TiNb2Ga2, (100)-oriented slab, film thickness ~14 Å, plane indexed on the ordered lattice by DFT-PBEsol (remark: doubtful: the cells may be in different spin or electronic states, so their differences needn't come from the stated change) → density of states within about 0.2 eV of the Fermi energy 1.013 states/eV per atom
(311)-oriented RuRh3 surface in Pm-3m, cubic, 9.1 Å thick film by DFT-HSE06 → density of states within about 0.2 eV of the Fermi energy 1.035 states/eV per atom